Al₈Rh₁₀CsTe₂ (P4/mmm) by DFT-r2SCAN → density 7.69 g/cm³, energy above competing phases 4 meV/atom, cohesive energy 5.24 eV/atom, states at Fermi level 0.31 per eV per atom
3C-IrSrO₃ by DFT-r2SCAN → density 8.85 g/cm³, energy above competing phases 50 meV/atom, cohesive energy 5.28 eV/atom, states at Fermi level 0.40 per eV per atom
ZrTiFeNiSb2 (P21/m) by r²SCAN+rVV10 → density 7.90 g/cm³, energy above competing phases 146 meV/atom, cohesive energy 4.88 eV/atom, states at Fermi level 0.40 per eV per atom
Mg3Rh2Pd2Bi (P4/nmm) by DFT-r2SCAN → density 8.08 g/cm³, energy above competing phases 108 meV/atom, cohesive energy 3.76 eV/atom, states at Fermi level 0.33 per eV per atom
hollandite TiO₂ by DFT-r2SCAN → density 3.45 g/cm³, energy above competing phases 65 meV/atom, cohesive energy 6.72 eV/atom; vs expt.: density = 3.46 g/cm³ (hollandite TiO2(H)); TiO2 (phase not stated): cohesive energy = 6.45 eV per atom (heats of formation)
HfOSe (P2₁3) by DFT-r2SCAN → density 9.28 g/cm³, energy above competing phases 65 meV/atom, cohesive energy 6.52 eV/atom
Ti2Re2AlC3 (P63/mmc) by DFT-r2SCAN → density 9.73 g/cm³, energy above competing phases 87 meV/atom, cohesive energy 6.88 eV/atom, states at Fermi level 0.39 per eV per atom
CdZnGaAsS2 (P3m1) by DFT-r2SCAN → density 4.74 g/cm³, energy above competing phases 44 meV/atom, cohesive energy 3.06 eV/atom
MoTi₅N₆ (P4/mmm) by DFT-r2SCAN → density 6.05 g/cm³, energy above competing phases 62 meV/atom, cohesive energy 6.46 eV/atom, states at Fermi level 0.44 per eV per atom
ThNi (Cmcm) by DFT-r2SCAN → density 11.20 g/cm³, energy above competing phases 5 meV/atom, cohesive energy 5.68 eV/atom, states at Fermi level 0.70 per eV per atom
Sm₂KAsS₂ (P3̄m1) by r²SCAN+rVV10 → density 4.99 g/cm³, energy above competing phases 10 meV/atom
Sr13Pd2 (P-1) by r²SCAN+rVV10 → density 3.06 g/cm³, energy above competing phases 3 meV/atom, cohesive energy 2.47 eV/atom, states at Fermi level 0.62 per eV per atom
V₂SnO₇ (Pa3̄) by DFT-r2SCAN → density 3.27 g/cm³, energy above competing phases -8 meV/atom, cohesive energy 5.52 eV/atom
Li3Ti3V5Co8Si8 (R3m) by DFT-r2SCAN → density 5.55 g/cm³, energy above competing phases 23 meV/atom
Bi₁₃Te₁₂Se₄Cl₈ (R3̄m) by r²SCAN+rVV10 → density 6.66 g/cm³, energy above competing phases 28 meV/atom, cohesive energy 2.85 eV/atom, states at Fermi level 0.15 per eV per atom
Th3Ni3Sb4 (I-43d) by r²SCAN+rVV10 → density 10.28 g/cm³, energy above competing phases -190 meV/atom, cohesive energy 5.51 eV/atom
OsRuTe₄ (P2/m) by r²SCAN+rVV10 → density 9.68 g/cm³, energy above competing phases 0 meV/atom, cohesive energy 4.50 eV/atom
Na₆CrO₈ (Pmn2₁) by DFT-r2SCAN → density 2.76 g/cm³, energy above competing phases 32 meV/atom, cohesive energy 3.75 eV/atom
Au₂ReTa₄ (I4/mmm) by DFT-r2SCAN → density 18.01 g/cm³, cohesive energy 6.81 eV/atom, states at Fermi level 0.465 per eV per atom
TiGeO₄ (Cmmm) by DFT-r2SCAN → density 5.17 g/cm³, energy above competing phases 15 meV/atom, cohesive energy 5.88 eV/atom
TlBa7V16O40(SeO3)8 (Pm) by DFT-r2SCAN → density 4.44 g/cm³, energy above competing phases 13 meV/atom, cohesive energy 5.31 eV/atom
spinel MgGa2O4 (Fd-3m) by DFT-r2SCAN → density 5.22 g/cm³, cohesive energy 5.05 eV/atom; vs expt.: density = 5.33 g/cm³ (inverse spinel)
ZnNiLi₂Sb₂ (I4̄2d) by DFT-r2SCAN → density 5.73 g/cm³, energy above competing phases 65 meV/atom, cohesive energy 2.80 eV/atom, states at Fermi level 0.40 per eV per atom
W₃Ti₂O₁₃ (C222₁) by r²SCAN+U → density 5.92 g/cm³, energy above competing phases 117 meV/atom, states at Fermi level 0.10 per eV per atom